| Compound | Space group | System | Functional | Remark | Result |
|---|---|---|---|---|---|
| beta-Si3N4 | P63/m | interstitial Ag, charge -2, spin 1/2, about Cs symmetry, nucleus: N with 3 Si at 1.67 to 1.74 Å, 3.98 Å from the atom with the most spin | r2SCAN on HSE06 geometries | this charge is never the stable one | quadrupole coupling eQVzz/h of ¹⁴N -1.49 MHz; net spin on the atom (in its Voronoi cell) 0.011 electrons |
| wurtzite aluminum nitride | No. 186 | nearest-neighbor C$_{\mathrm{N}}$–Zr$_{\mathrm{Al}}$ pair, charge +1, spin 1/2, about C3v symmetry, nucleus: N with 4 Al at 1.89 to 1.90 Å, 2.94 Å from the atom with the most spin, mean of 3 alike | r2SCAN on HSE06 geometries | the sign means little, as η is near 1 | quadrupole coupling eQVzz/h of ¹⁴N 0.20 MHz |
| h-boron nitride | No. 194 | Be$_{\mathrm{B}}$ center, at the measured lattice, charge 0, spin 1/2, about C2v symmetry, nucleus: N with 3 B at 1.44 to 1.45 Å, 2.45 Å from the atom with the most spin, mean of 2 alike | r2SCAN on HSE06 geometries | - | quadrupole coupling eQVzz/h of ¹⁴N -0.51 MHz; net spin on the atom (in its Voronoi cell) 0.044 electrons |
| wurtzite GaN | P63mc | Sc on Ga's site next to interstitial N, charge +1, spin 1, about Cs symmetry, nucleus: N with 4 Ga at 1.90 to 1.96 Å, 2.82 Å from the atom with the most spin, mean of 2 alike | DFT-HSE06 | the sign means little, as η is near 1 | quadrupole coupling eQVzz/h of ¹⁴N -0.60 MHz; field-gradient asymmetry η 0.90 |